Crystal, Symmetry, System, Functional, ¹⁷O hyperfine coupling (Axx + Ayy + Azz)/3 [MHz], ¹⁷O dipolar hyperfine coupling T (A∥ = a_iso + 2T) [MHz], ¹⁷O CQ [MHz], N↑ − N↓ in the atom's Voronoi cell [electrons]
ZrSiO4, I41/amd, "substitutional Al impurity at the Si site next to a substitutional Y impurity at the Zr site, charge -1, spin 1/2, about Cs symmetry, nucleus: O with 1 Al at 1.80 Å, 1 Zr at 2.28 Å and 1 Y at 2.30 Å, with the most spin", PBEsol on HSE06 geometries, -18.4, -80.2, -8.69, 0.554